Calculated properties

Task: estimate the DFT (r2SCAN) result for Ba2Zn2Ga3 in C2/m, no. 12.
Answer: interband ε2 at 3 eV 11 and interband ε2 at 5 eV 4.8

Q: What does DFT (r2SCAN) give for CaY2Cu2Al7 in R-3m, no. 166?
A: The interband ε2 at 0.5 eV is 42, the interband ε2 at 0.75 eV is 32, the interband ε2 at 1 eV is 29, the interband ε2 at 1.25 eV is 27, the interband ε2 at 1.5 eV is 32 and the interband ε2 at 2 eV is 27.

Task: estimate the DFT (r2SCAN) result for Ca2MgAg in P4/mmm, no. 123.
Answer: interband ε2 at 3 eV 4.1 and interband ε2 at 5 eV 2.5

Q: What does DFT (r2SCAN) give for In3Ga3Sn in P6_3/m, no. 176?
A: The interband ε2 at 3 eV is 4.5 and the interband ε2 at 5 eV is 1.3.

Q: What does DFT (r2SCAN) give for B2 TiCo?
A: The interband ε2 at 0.5 eV is 28, the interband ε2 at 0.75 eV is 23, the interband ε2 at 1 eV is 9.0, the interband ε2 at 1.25 eV is 9.7, the interband ε2 at 1.5 eV is 13 and the interband ε2 at 2 eV is 18.

Task: estimate the DFT (r2SCAN) result for Sc2MgCu in P4/mmm, no. 123.
Answer: interband ε2 at 0.5 eV 66, interband ε2 at 0.75 eV 47, interband ε2 at 1 eV 33, interband ε2 at 1.25 eV 23, interband ε2 at 1.5 eV 18 and interband ε2 at 2 eV 13

Task: estimate the DFT (r2SCAN) result for Y3CuGe3 in C2/m.
Answer: interband ε2 at 3 eV 13 and interband ε2 at 5 eV 9.1

Q: What does DFT (r2SCAN) give for L12 CoNi3 in Pm-3m, no. 221?
A: The interband ε2 at 3 eV is 10 and the interband ε2 at 5 eV is 3.7.

Q: What does DFT (r2SCAN) give for Sr2CdZn4Sn3 in P-4m2?
A: The interband ε2 at 0.5 eV is 19, the interband ε2 at 0.75 eV is 13, the interband ε2 at 1 eV is 20, the interband ε2 at 1.25 eV is 19, the interband ε2 at 1.5 eV is 19 and the interband ε2 at 2 eV is 27.

Task: estimate the r2SCAN+rVV10 result for hexagonal BaTiSe3.
Answer: interband ε2 at 3 eV 7.1 and interband ε2 at 5 eV 6.7

Task: estimate the r2SCAN+rVV10 result for ThSbSe in P4/nmm, no. 129.
Answer: interband ε2 at 0.5 eV 20, interband ε2 at 0.75 eV 12, interband ε2 at 1 eV 12, interband ε2 at 1.25 eV 8.5, interband ε2 at 1.5 eV 7.3 and interband ε2 at 2 eV 5.3

Q: What does DFT (r2SCAN) give for Ru2MnGe in P4/mmm, no. 123?
A: The interband ε2 at 0.5 eV is 43, the interband ε2 at 0.75 eV is 36, the interband ε2 at 1 eV is 21, the interband ε2 at 1.25 eV is 25, the interband ε2 at 1.5 eV is 30 and the interband ε2 at 2 eV is 22.

Task: estimate the DFT (r2SCAN) result for Sr3Ca2Pd2 in C2/m.
Answer: interband ε2 at 3 eV 4.5 and interband ε2 at 5 eV 2.9

Task: estimate the DFT (r2SCAN) result for Ba2AgZn3Al4 in P-4m2, no. 115.
Answer: interband ε2 at 0.5 eV 48, interband ε2 at 0.75 eV 31, interband ε2 at 1 eV 24, interband ε2 at 1.25 eV 20, interband ε2 at 1.5 eV 19 and interband ε2 at 2 eV 20

Q: What does DFT (r2SCAN) give for Ca2MgPd in P4/mmm?
A: The interband ε2 at 0.5 eV is 36, the interband ε2 at 0.75 eV is 31, the interband ε2 at 1 eV is 34, the interband ε2 at 1.25 eV is 17, the interband ε2 at 1.5 eV is 7.8 and the interband ε2 at 2 eV is 4.9.

Task: estimate the r2SCAN+rVV10 result for AuBi in P63/mmc.
Answer: interband ε2 at 0.5 eV 28, interband ε2 at 0.75 eV 17, interband ε2 at 1 eV 14, interband ε2 at 1.25 eV 15, interband ε2 at 1.5 eV 9.5 and interband ε2 at 2 eV 9.4